Calculated properties

BaMgSi (Pnma), neutral Si vacancy, 24-atom cell
functional: WC
calculated HOMO-LUMO gap: 0.000 eV

TlYGeBr6 (No. 149), neutral native Tl interstitial (Tl(i)), 27-atom supercell
functional: HSE
remark: doubtful
calculated HOMO-LUMO gap: 0.627 eV

Al5Ga2Sb7 (No. 160), neutral Ga vacancy defect (Vac(Ga)) (site 2 of 2), 42-atom supercell
functional: HSE
calculated HOMO-LUMO gap: 0.000 eV

SiSn (No. 5), Sb incorporated on the Sn sublattice (Sb(Sn)) (site 3 of 5), 1/15 substitution
functional: AM05
calculated HOMO-LUMO gap: 0.000 eV

VTaO5 (No. 129), neutral vanadium vacancy defect (Va(V)), 28-atom supercell
functional: HSEsol
calculated HOMO-LUMO gap: 1.265 eV
total magnetic moment per cell: 5 μ_B
largest local spin magnetic moment μ_spin: 0.990 μ_B

AlTlAg2S4 (No. 82), Ge incorporated on the Al sublattice (Ge(Al)), 1/4 substitution
functional: HSE
remark: doubtful: a missing or small moment may come from starting with too little spin, or none
calculated HOMO-LUMO gap: 0.000 eV

TiIn3Y3S8 (No. 166)
functional: vdW-DF3-opt1
calculated HOMO-LUMO gap: 0.096 eV

NiNa4TeO6 (No. 2), neutral Ni vacancy defect (Vac(Ni)), 48-atom supercell
functional: HSE
calculated HOMO-LUMO gap: 1.567 eV
total magnetic moment per cell: 6 μ_B
largest local spin magnetic moment μ_spin: 2.071 μ_B

VY3O6 (No. 148), Cl incorporated on the O sublattice (Cl(O)) (site 2 of 2), 1/24 substitution
functional: HSE
calculated HOMO-LUMO gap: 1.414 eV
total magnetic moment per cell: 9 μ_B
largest local spin magnetic moment μ_spin: 2.327 μ_B

Al2Sr3P4 (No. 15), Ti incorporated on the Al sublattice (Ti(Al)), dopant: Ti, 25%
functional: HSE
calculated HOMO-LUMO gap: 1.003 eV
total magnetic moment per cell: 1 μ_B
largest local spin magnetic moment μ_spin: 0.762 μ_B

HgCsFCl2 (No. 11), O incorporated on the F sublattice (O(F)), 1/6 substitution
functional: HSE
calculated HOMO-LUMO gap: 2.799 eV
total magnetic moment per cell: 1 μ_B
largest local spin magnetic moment μ_spin: 0.761 μ_B

Ga4NP3 (No. 160), Si incorporated on the P sublattice (Si(P)) (site 2 of 3), 1/12 substitution
functional: LDA
remark: doubtful: the moment doesn't fit the electron count, so bands are partly filled on this k-mesh
calculated HOMO-LUMO gap: 0.000 eV

PtS (No. 84), Ga incorporated on the Pt sublattice (Ga(Pt)) (site 3 of 3), 1/16 substitution
functional: GFN1-xTB (tight binding)
calculated HOMO-LUMO gap: 0.000 eV

PtTiS4 (No. 164), neutral S antisite on the Pt site (S(Pt)), 36-atom supercell
functional: rev-vdW-DF2
calculated HOMO-LUMO gap: 0.000 eV

Cs5Nb2S4Br9 (Immm), neutral H interstitial, 40-atom cell
functional: DD-RSH-CAM
calculated HOMO-LUMO gap: 2.582 eV
total magnetic moment per cell: 1 μ_B
largest local spin magnetic moment μ_spin: 0.544 μ_B

Al3InB2P6 (No. 1), neutral Al vacancy defect (Vac(Al)) (site 2 of 3), 24-atom supercell
functional: WC
calculated HOMO-LUMO gap: 0.000 eV

SnHfS2Se2 (No. 156), Pb incorporated on the Sn sublattice (Pb(Sn)) (next to 6 Se), 1/8 substitution
functional: HSE06+D3(BJ)
calculated HOMO-LUMO gap: 0.484 eV

KCuTe (P-6m2), neutral Cu vacancy, 24-atom cell
functional: r²SCAN
calculated HOMO-LUMO gap: 0.000 eV

Cd6MgSe3Te4 (No. 160), In incorporated on the Cd sublattice (In(Cd)) (site 5 of 6), 1/18 substitution
functional: HSE12s
calculated HOMO-LUMO gap: 0.000 eV

CaYAgS3 (C2/m), P substituting for S (next to 4 Ag and 2 Y), 1 in 18
functional: SOGGA
calculated HOMO-LUMO gap: 0.000 eV

MnRb2Cl6 (No. 225), I incorporated on the Cl sublattice (I(Cl)), 1/24 substitution
functional: HLE16
calculated HOMO-LUMO gap: 0.092 eV

H4FeO2Br2 (No. 12), Cr incorporated on the Fe sublattice (Cr(Fe)), 1/5 substitution
functional: M06-SX
calculated HOMO-LUMO gap: 3.891 eV
total magnetic moment per cell: 20 μ_B
largest local spin magnetic moment μ_spin: 3.779 μ_B

γ-InSe (No. 160), Mg incorporated on the Se sublattice (Mg(Se)) (site 2 of 2), 1/14 substitution
functional: LDA
calculated HOMO-LUMO gap: 0.000 eV

Mg2SiO4 (No. 164), Rh incorporated on the Mg sublattice (Rh(Mg)) (site 1 of 2), 1/12 substitution
functional: HSE12
calculated HOMO-LUMO gap: 3.102 eV
total magnetic moment per cell: 1 μ_B
largest local spin magnetic moment μ_spin: 0.852 μ_B

CdZn3O4 (P21), neutral Cd vacancy, 32-atom cell
functional: DSH
calculated HOMO-LUMO gap: 1.714 eV
total magnetic moment per cell: 2 μ_B
largest local spin magnetic moment μ_spin: 0.768 μ_B

ZrTiI4, neutral Ti-on-Zr antisite in a sheet, 36-atom cell
functional: r²SCAN
calculated HOMO-LUMO gap: 0.302 eV

In4P2AsSb (No. 115), Si incorporated on the Sb sublattice (Si(Sb)), 1/4 substitution
functional: HSEsol
calculated HOMO-LUMO gap: 0.000 eV

LuCa4B3O10 (No. 8), Ge incorporated on the B sublattice (Ge(B)) (site 2 of 2), 1/6 substitution
functional: TM
calculated HOMO-LUMO gap: 0.630 eV

Sn4Pb2Se5Te (No. 156), neutral native Pb interstitial (Pb(i)), 36-atom supercell
functional: r²SCAN
remark: doubtful: a label or description may not fit the structure that was computed
calculated HOMO-LUMO gap: 0.000 eV

InSc3Y2N6 (No. 5), C incorporated on the N sublattice (C(N)) (site 1 of 3), 1/18 substitution
functional: HSE
calculated HOMO-LUMO gap: 0.000 eV

SnCdNa2Te4 (No. 82), Pb incorporated on the Sn sublattice (Pb(Sn)), 1/4 substitution
functional: GGA-PBEsol
calculated HOMO-LUMO gap: 0.716 eV

Sn5Ni5Ta4 (No. 82), neutral Sn vacancy defect (Vac(Sn)) (9-fold site), 28-atom supercell
functional: HSE
calculated HOMO-LUMO gap: 0.173 eV